Compound; Space group; Case; Method; Remark; Result; lab value
ordered Hf0.75Ti0.25Se2; C2/m, monoclinic; -; PBE+D3(BJ); -; density of states within about 0.4 eV of the Fermi energy 0.182 states/eV per atom; -
ordered Sn1.5Ge1.5N4; R3, rhombohedral; -; rev-vdW-DF2; doubtful: it includes the strain energy of another functional's geometry; ΔH_f 0.2 eV/atom; -
ordered Sb2Se0.75Te0.25; P3m1, trigonal; biaxially strained by -1.2% in the (0001) plane; r2SCAN; -; "lattice constant a 4.111 Å; c 24.31 Å; density ρ 6.246 g cm⁻³; average distance from each atom to its closest neighbor 2.890 Å; shortest Te–neighbor distance in the first coordination shell 3.011 Å; longest center-to-vertex distance in the Te coordination polyhedron 3.732 Å"; -
Mn3Ni3AsP2; P-62m, hexagonal; -; PBE; not the ground state; "lattice constant a 5.959 Å; c 3.530 Å; density ρ 7.308 g cm⁻³; average distance from each atom to its closest neighbor 2.301 Å"; -
Au4PbSnP4; Amm2, orthorhombic; biaxially strained by -1.5% in the (001) plane; PBE; -; "strain energy E_s 5.109 meV atom⁻¹; half-trace of the in-plane stress tensor (compression negative) -2.674 GPa"; -
ordered Sn0.5Ge0.5O2; P-3m1, trigonal; biaxially strained by -1% in the (0001) plane; HSE06; -; calculated band gap 3.3 eV; -
GaAlAsSb; P3m1, trigonal; biaxially strained by -0.5% in the (0001) plane; PBE; without LO-TO splitting; highest optical phonon frequency at Γ 345 1/cm; -
CeLaFe4; F-43m, cubic; -; PBEsol; doubtful; ΔH_f 0.0 eV/atom; -
ScGaAl2N4; Pm, monoclinic; -; PBEsol; -; calculated direct gap E_g,dir 3.331 eV; -
SnWO5; Pmma, orthorhombic; biaxially strained by -0.8% in the (001) plane; rev-vdW-DF2; -; calculated band gap 0.0 eV; -
Sr2Ca2As2O; Cmm2; +2% biaxial strain in the (100) plane; PBEsol; -; "harmonic mean of the directional hole effective masses 0.318 m_0; strain energy E_s 6.444 meV atom⁻¹; half-trace of the in-plane stress tensor (compression negative) 2.096 GPa"; -
Sc2TaNbO8; P2, monoclinic; -; r2SCAN; doubtful; harmonic mean of the directional hole effective masses 2.532 m_0; -
wurtz-stannite Li2CdSnS4; -; biaxially strained by +1.2% in the (001) plane; r2SCAN; -; calculated direct gap E_g,dir 2.380 eV; unstrained Li2CdSnS4 (orthorhombic, Pmn21): band gap 3.26 eV
Au2AsPO8; C2, monoclinic; biaxially strained by +1.5% in the (001) plane; SevenNet-l3i5 (machine-learned potential); -; volume per atom 16 Å^3/atom; -
Ca2AuGe; Amm2, orthorhombic; -; PBE; -; "density of states within about 0.2 eV of the Fermi energy 0.621 states/eV per atom; avg. Fermi velocity v_F 3.757 10⁵ m/s"; -
Na2SeO; P-6m2; at 2.5 GPa; PBE; -; relative volume variation -7.781 %; -
BiSb3SeTe5; Cm, monoclinic; -; MACE-MPA-0+D3(BJ) (machine-learned potential); without LO-TO splitting; highest optical phonon frequency at Γ 157 1/cm; -
In3GaPAs3; Pm, monoclinic; -; PBEsol; -; "lattice constant a 5.934 Å; b-axis lattice constant 4.190 Å; c 16.78 Å; density ρ 5.334 g cm⁻³; average distance from each atom to its closest neighbor 2.516 Å; conventional unit-cell parameter β 90.06 deg"; -
TiSiO4; F-43m, cubic; -; PBE; -; "ν_H 0.393; polycrystalline longitudinal sound velocity 8.867 km s⁻¹; aggregate shear-wave velocity V_S 3.728 km s⁻¹; θ_D from elastic constants 455.4 K"; -
Ti3SiSe8; C2/m, monoclinic; -; PBEsol; -; volume per atom 21 Å^3/atom; -
ordered Cd0.5Hg0.5Te; P3m1, trigonal; -; PBEsol; -; volume per atom 34 Å^3/atom; -
Li2VNiS4; C2/m, monoclinic; -; SevenNet-0 (machine-learned potential); -; ΔH_f -0.8 eV/atom; -
Hf2Ti3Mo3N8; Pm, monoclinic; -; r2SCAN; -; density of states within about 0.4 eV of the Fermi energy 0.351 states/eV per atom; -
LaYGa2O6; R32; +2% uniaxial strain along [0001]; PBEsol; -; mean strain normal to the load axis -0.432 %; -